{"formula": "a-InGaZnO₄", "case": "Ga atom (with a share of the trapped electrons; neighbours O at 1.85, 1.88 and 1.89 Å; nearest metal Zn at 2.48 Å; 1.71 Å from the defect) at an O vacancy (charge 0; the missing O was bonded to 1 Ga and 2 Zn; nearest metals Zn at 1.6 Å, Ga at 1.7 Å, Zn at 1.8 Å, Zn at 2.7 Å and Zn at 3.3 Å)", "xc": "r²SCAN", "remark": "not checked against measurements; a learned potential made the glass; with the core hole its sign may differ", "initial-state Ga 1s core-level binding energy shift relative to the Ga average in the defect-free film [eV]": 0.12, "ΔEB(Ga 1s, initial state) with respect to the same site in the defect-free cell [eV]": 0.26}